Computed values

Task: estimate the r2SCAN+rVV10//rev-vdW-DF2 result for CH2NCH2 adsorbed on the Al/Cu-terminated (001) surface of η2-CuAl, indexed with b < c < a (remark: the same calculation in rev-vdW-DF2 missed its lab check).
Answer: formation energy referenced to gas-phase CH4, NH3 and H2 1.90 eV

Q: What does HISS give for a La-on-Zr substitution in hafnium zirconate [No. 7] (total magnetic moment 2 μB for q = +1 and 1 μB for q = 0) (remark: the same atoms are lower as another defect; the host also self-traps holes; such values missed their lab check)?
A: The vertical excitation energy from the VBM to the defect level, initial charge state +1 is 2.45 eV.

Q: What does RPBE//rev-vdW-DF2 give for the reaction CH3CH2I* → CH2CH2I* + H* on Ru(0001) precovered with 3.1 Me-amd per nm² (1.59 nm² cell, Me-amd: N,N'-dimethylacetamidinate) (remark: only an estimate, as no saddle converged; a reactant or product has no intact minimum; further bonds break past the saddle; the reactant is unbound in this method, so this means little)?
A: The transition-state energy relative to the adsorbed reactant is 1.17 eV.

Q: What does r2SCAN+rVV10 give for InMe3 adsorbed on α-quartz SiO2(10-10) with 7.6 vicinal silanols per nm² (adsorbed without dissociation, 0.76/nm²)?
A: The shortest bond from adsorbate In to surface O is 2.38 Å and the maximum adsorption-induced In–C bond length change is 0.019 Å.

Task: estimate the HSE06 ΔSCF on r2SCAN+rVV10 geometries result for a surface Ga atom (bonded to 3 O, and to N of the adsorbate; 0.9 Å below the adsorbate-free surface's top heavy atom) beside the adsorbed product of the step O-H* + O-W(NtBu)2(NMe2)* → (O)2W(NtBu)2* + HNMe2 (earlier: W(NtBu)2(NMe2)2 binds at O-H and loses NMe2 as HNMe2) on InGaZnO4 (amorphous, 6.9 surface OH per nm²) (adsorbed at a surface density of 0.86 × 10¹⁴ per cm²) (remark: its lab check passed, but had no case like this; one small patch, and a learned potential made the glass; the surface is metastable, as it has a lower form; the product may have lower forms).
Answer: XPS chemical shift of Ga 2p3/2 from the substrate component 0.46 eV

Task: estimate the HSE06 on r2SCAN+rVV10 geometries result for erbium-doped ZrO2 in the polar Pca2_1 phase, Er on 6.25% of cation sites with compensating V_O on 1.56% of O sites (in-plane lattice fixed to the polar phase's (001) plane at 0% biaxial strain, most stable orientation of this phase, one Zr30Er2O63 special quasirandom structure) (remark: not checked against measurements; 4f levels left out).
Answer: highest occupied level relative to that of the polar Pca2_1 film, aligned at the anions 0.00 eV and conduction band minimum relative to that of the polar Pca21 film (aligned at the anions) 0.00 eV

Task: estimate the r²SCAN result for Ir self-diffusion along the coincidence interface of Ir(111) with β-Si3N4(0001) (matched at 25:3 surface cells, rotated by 30°, Si3N4 strained by 3.2% and 3.2%) (remark: this method missed its lab check; an idealized interface).
Answer: Arrhenius activation energy for diffusion along [-101], including any point-defect formation term 2.73 eV, Arrhenius activation energy for diffusion along [1-21], including any point-defect formation term 2.73 eV and activation energy difference relative to bulk diffusion, along the easiest direction -1.60 eV

Q: What does r²SCAN give for a C-on-O substitution next to a Nb-on-Hf substitution in monoclinic hafnium(IV) oxide (charge +3, on the O site with 3 Hf at 2.04 to 2.14 Å, atom: O with 1 C at 1.50 Å, 1 Nb at 2.12 Å and 2 Hf at 2.33 to 2.51 Å, 1.5 Å from the defect)?
A: The O Bader charge q (ground state) is -1.17 e and the shift in the QTAIM atomic charge of O from its value in the defect-free crystal is 0.12 e.

Task: estimate the HSE06 on r2SCAN geometries result for an O atom (neighbours Ga at 1.87 Å (which has 4 O), Zn at 2.00 Å (4 O), In at 2.04 Å (4 O); 2.48 Å from the defect) at an O vacancy (charge +2; the missing O was bonded to 1 In, 1 Ga and 1 Zn; nearest metals In at 2.2 Å, Ga at 2.3 Å, Zn at 2.4 Å, Zn at 3.2 Å and Zn at 3.3 Å) in amorphous indium gallium zinc oxide with an atomic ratio of In:Ga:Zn = 1:1:2 (remark: such values missed their lab check; a learned potential made the glass).
Answer: nuclear quadrupole coupling constant C_Q of ¹⁷O 6.08 MHz and asymmetry parameter of the nuclear quadrupole interaction 0.71

Task: estimate the r2SCAN + T-matrix result for Mo on Zn's site in wurtzite ZnO [P63mc] (charge +4) (remark: not checked against measurements; the defect's scattering is probably a little low; a charged defect's resonance can depend on the cell's size; the change in the bonds probably reaches beyond the atoms calculated; rough, as a distortion around the defect is nearly unstable).
Answer: lowest phonon scattering resonance frequency (sharp or broad) from phase-shift analysis 1.7 THz

Task: estimate the r²SCAN result for interstitial H in amorphous Sn-Zn oxide (Sn:Zn = 1:1) (mean over sites) (remark: a learned potential made the glass; not checked against measurements).
Answer: lowest single-hop barrier, charge +1, proton hopping to another O 0.64 eV

Q: What does PBEsol on HSE06 geometries give for a F-on-O substitution next to a Si-on-Hf antisite defect in hafnium(IV) silicate [No. 141] (charge 0, spin 1/2, about C1 symmetry, nucleus: O with 2 Si at 1.67 to 1.75 Å and 1 Hf at 2.25 Å, 1.75 Å from the atom with the most spin)?
A: The ¹⁷O A_iso is -18.3 MHz, the ¹⁷O anisotropic HFCC A_aniso (A∥ = A_iso + 2A_aniso) is -5.90 MHz, the ¹⁷O quadrupolar coupling constant C_Q is 4.18 MHz and the net spin within the atom's Voronoi cell is 0.034 electrons.